First-principles data

GaB2P3 [#44] by PBEsol -> enthalpy of formation -0.29 eV per atom
YGaO3 [#221] by vdW-DF-C09 -> enthalpy of formation -2.82 eV per atom
Ta5Cd2C3 [R-3m] by PET-OMAD-S (machine-learned potential) -> C44 81.77 GPa, ν_VRH 0.281, longitudinal wave velocity of the polycrystalline aggregate 4.469 km/s, transverse sound velocity v_t of the polycrystalline aggregate 2.465 km/s, Debye temperature from elastic constants 336.6 K
Fe5Ge [#164], in the unit cell of Fe5Sn by PBEsol -> nearest-neighbor distance averaged over all atoms 2.496 angstrom, average distance from the Ge site to its 14 nearest neighbors 2.706 angstrom
Zn3STe2 [#44] by AK13 -> effective mass of electrons 0.23 mₑ
Ga5N2PAs2 [R3m], -2.4% biaxial strain in the (0001) plane by r2SCAN -> theoretical VBM–CBM gap 0.00 eV
CN6O [#62], external pressure of 4 GPa by rVV10 -> theoretical E_g^dir 3.301 eV
GaTaO4 [C2/m] by r2SCAN -> ρ_calc 6.962 g/cm³, nearest-neighbor distance averaged over all atoms 1.892 angstrom, lattice parameter along the a axis 12.52 angstrom, unit-cell parameter b 3.811 angstrom, lattice parameter c 6.613 angstrom, angle between the a and c axes of the conventional cell 107.9 degrees
Tl2CuMnCl6 [#12], uud state by LDA -> density of states within about 0.4 eV of the Fermi energy 0.162 states/eV per atom, spin polarisation in the vicinity of the Fermi level 23.23 %, maximum atom-resolved spin moment 3.563 Bohr magnetons
Ti6Fe2Co3Ir [I4mm], -4.5% biaxial strain in the (110) plane by r2SCAN (remark: doubtful) -> strain-induced change in total energy 56.10 meV/atom, half-trace of the in-plane stress tensor (compression negative) -14.76 GPa
Ba2CdO3 [#139] by SevenNet-l3i5 (machine-learned potential) -> volume 19.9 Å^3/atom
PbHg2SeTe2 [#139] by PBEsol -> bulk modulus 54 GPa
Ir3Au [#166] by r2SCAN -> ρ_calc 21.35 g/cm³, nearest-neighbor distance averaged over all atoms 2.705 angstrom, lattice parameter along the a axis 2.760 angstrom, lattice parameter c 27.37 angstrom, closest interatomic contact involving gold 2.760 angstrom
WGa12 [Im-3] by PBEsol -> volume 16.7 Å^3/atom
In4N2AsSb [#156] by PBEsol -> enthalpy of formation 0.19 eV per atom
NaLiGeTeO6 [R3], on the lattice of NaLiTiTeO6 by PBEsol -> threshold energy for strong absorption (10 per micrometer) 3.661 eV, R(589 nm) 11.35 %, RI at 589 nm 2.016, optical constant k at λ = 589 nm 0.000, RI at 193 nm 2.230, optical constant k at λ = 193 nm 0.327
CrTiN2 [Pm], on the lattice of CrWN2 by PBEsol+DMFT -> largest lasting magnetic moment of any d shell in the paramagnetic regime 2.145 Bohr magnetons, largest unscreened (instantaneous) d-shell local moment 2.606 Bohr magnetons
La5SbBi4 [I4/m], -2% uniaxial strain along [001] by PBEsol -> volume 34.3 Å^3/atom
V4Re5 [#139] by PET-OMat-S (machine-learned potential) -> Voigt–Reuss–Hill shear modulus 133.1 GPa, Hill-averaged Young's modulus 343.7 GPa, C11 442.4 GPa, C12 198.0 GPa, C13 183.7 GPa, C33 457.9 GPa
ZrAgSn [I4/mmm] by OFR2 -> density of states within about 0.2 eV of the Fermi energy 0.320 states/eV per atom
W2Ru5Ir [#38] by optB88-vdW -> volume 14.4 Å^3/atom
CsSn2Br5 [#140] by PBEsol+D3 -> direction-averaged hole mass m_h (harmonic mean) 1.948 mₑ
In6Ga2N [#225] by r2SCAN -> volume 22.6 Å^3/atom
CS2 [#136], external pressure of 2 GPa by HSE06+D3 -> volume strain ε_V -24.50 %